formula  space group  case  theory  result
(010) monoclinic ordered Hf0.5Ti0.5MoN2 surface  C2/m  7.2 Å thick film  DFT (r2SCAN)  density of states within about 0.2 eV of the Fermi level 0.490 states/eV per atom
NiCu  -  thin film exposing the (001) face, t_film ≈ 8 Å, surface ∥ parent {10-11}_hex  DFT (r2SCAN)  density of states within about 0.2 eV of the Fermi level 0.979 states/eV per atom; spin polarisation near the Fermi level -60.95 %; largest spin moment on one atom 0.518 μB
(100) tetragonal LaRhNiSi2 surface  I-4m2  8.1 Å thick film  DFT (PBEsol)  density of states within about 0.2 eV of the Fermi level 0.528 states/eV per atom
(100) orthorhombic CaYZn4 surface  Immm  4.4 Å thick film  DFT (PBEsol)  density of states within about 0.2 eV of the Fermi level 0.901 states/eV per atom
(110) tetragonal Rh4CoNi4 surface  I4/mmm  10.8 Å thick film  DFT (r2SCAN)  density of states within about 0.2 eV of the Fermi level 1.065 states/eV per atom; spin polarisation near the Fermi level -48.76 %; largest spin moment on one atom 2.173 μB
orthorhombic Pt4Pd3  Immm  -  hybrid DFT (HSE06)  density of states within about 0.2 eV of the Fermi level 1.292 states/eV per atom
(010) monoclinic CaNi2In2 surface  C2/m  7.9 Å thick film  DFT (PBEsol)  density of states within about 0.2 eV of the Fermi level 0.692 states/eV per atom
(10-10) hexagonal V5Cr surface  P6_3/mmc  4.3 Å thick film  DFT (PBEsol)  density of states within about 0.2 eV of the Fermi level 1.604 states/eV per atom